DFT results

## pristine monoclinic HfO2(-111), surface O atom (bonded to 3 Hf, and to Mo of the adsorbate; 0.6 Å below the adsorbate-free surface's top heavy atom) beside the adsorbed product of the step MoF6 → MoF5* + F*, coverage 0.76 per nm²
HSE06 ΔSCF on r²SCAN+rVV10 geometries results
remark: its lab check passed, but had no case like this; the product may have lower forms
O 1s binding energy (referenced to the vacuum level of the adsorbate-free surface, calibrated to one measured line): 535.82 eV
O 1s CLS relative to the substrate component: 0.34 eV

## α-cristobalite SiO2(101) with 2.4 OSiMe3 and 2.4 OH per nm², O atom (in C2HF3O2; bonded to C, and to Si of the surface) of reacted CF3COOH (turned into C3H4F3O2 (with CH3 from the slab, on Si)), coverage 0.61 per nm²
HSE06 ΔSCF on r²SCAN+rVV10 geometries results
remark: its lab check passed, but had no case like this; one of several forms of this termination; other products may be lower
O 1s binding energy (referenced to the vacuum level of the adsorbate-free surface, calibrated to one measured line): 537.11 eV
O 1s CLS relative to the substrate component: -0.12 eV

## hydroxylated α-Al2O3(0001) termination with 15.3 μ-OH/nm², O atom (in C5HF6O2, which has no bond to the surface; bonded to C; accepting an H bond from O; one of 2 alike) of reacted hexafluoroacetylacetone (enol) (split into C5HF6O2 (with no bond to the surface) and H (on O)), coverage 0.73 per nm²
r²SCAN ΔSCF on r²SCAN+rVV10 geometries results
remark: its lab check passed, but had no case like this; other products may be lower
O 1s binding energy (referenced to the vacuum level of the adsorbate-free surface, calibrated to one measured line): 535.84 eV
O 1s CLS relative to the substrate component: 1.60 eV
O 1s BE shift from the substrate line (initial-state part only): 1.54 eV
ΔBE_final(O 1s) vs. substrate peak: 0.06 eV